DFT results

Formula & Symmetry & System & Theory & Remark & Result & experiment \\
\hline
ordered Hf0.5Zr0.5O2 & P21 & - & PET-OMAD-S (machine-learned potential) & - & atomic volume 11.1 Å³/atom & - \\
RbInTe2(101) surface & I4/mcm & 8.5 Å film & PBEsol & - & calculated electronic band gap 1.35 eV & - \\
spinel tin(IV) nitride & Fd-3m & - & PBEsol & - & calculated E_LUMO − E_HOMO 0.191 eV & - \\
PbCd2S3(100) surface & Imm2 & 6.3 Å film & PBEsol & - & calculated minimum direct energy gap 1.719 eV & - \\
Ti2Pt3Se10 & P-3m1 & neutral Se vacancy (site 1 of 5), 45-atom cell, from the pure elements & PBE+D3(BJ) & - & energy of formation 2.32 eV & - \\
diamond (carbon) & - & (110) slab, 3.8 Å film, hydrogen-capped & HSE06 & - & electron affinity χ 0.98 eV & - \\
Ga2O3 & Ia-3 & H substituting for O, 1 in 24 & PBE & - & energy of substitution 4.67 eV & - \\
PbHCl & P63/mmc & (11-20) surface, 3.9 Å film & PBEsol & - & height difference between the highest and lowest nuclei in the film 1.714 Å; smallest interatomic separation 1.939 Å & - \\
WTiS2Se2 & Cm & isolated sheet, 1 layer & PBE+D3(BJ) & - & mean NN distance 2.452 Å; out-of-plane distance between the outermost atoms 3.287 Å; lattice parameter a 3.276 Å; unit-cell edge length b 5.759 Å & - \\
wurtzite AlN & P63mc & (10-10) surface, 13.5 Å film & r²SCAN & - & electron affinity χ 2.59 eV & AlN (wurtzite, P63mc): electron affinity = 1.9 eV (298 K) \\
rock-salt lead(II) selenide & Fm-3m & neutral lead vacancy (V_Pb), 32-atom cell, Se-rich & LDA & doubtful: it includes the strain energy of another functional's geometry & energy of formation 1.85 eV & - \\
ScTlS2(11-20) surface & P63/mmc & 9.5 Å film & PBE & - & mean NN distance 2.640 Å; height difference between the highest and lowest nuclei in the film 9.152 Å; smallest interatomic separation 2.434 Å & - \\